Computed values

second transition state in the aqueous cleavage of the Ge-F bond of Ge(OH)3-F by HF with H3O⁺, 3 further explicit waters, etchant at 1 mol/L, its parts already together, associative path; at this point: Ge-F breaks and H transfer by ωB97M-V/SMD//B3LYP-D4 => Ge–F(leaving group) Wiberg bond index 0.10, intrinsic atomic orbital (IAO) charge on the Ge center 1.85 e, leaving F atom charge (IAO) -0.58 e